## α-cristobalite SiO2(101) surface with 4.9 single silanols/nm², etch step (*O)Si(CH3)3 + HF(g) + H2O(g) → *OH + H2O(g) + SiF(CH3)3(g) (HF breaking the last Si-O back bond, with H2O as the proton's relay), cell area 1.63 nm²
HSE06-D3(BJ)//r²SCAN+rVV10 results
remark: r2SCAN+rVV10 missed its lab check on barriers
intrinsic activation barrier (referenced to the adsorbed reactants): 1.66 eV
transition state energy E_TS referenced to the free reactants: 0.29 eV
backward barrier from the surface-bound products: 1.48 eV

## Ge(100)-(2×1):SH,H with one SH and one H per dimer and the SH groups aligned along one side of the row, reaction S-H* + TiCl4 → S-TiCl3* + HCl (first ligand exchange), 1.28 nm² supercell
RPBE//r²SCAN+rVV10 results
remark: r2SCAN+rVV10 missed its lab check on barriers
transition-state energy relative to the adsorbed state: 0.47 eV
relative energy of the transition state (zero = separated reactants): 1.26 eV
backward barrier from the adsorbed products: 0.04 eV
maximum uphill energy along the full pathway through desorption, from any state to any later one: 1.26 eV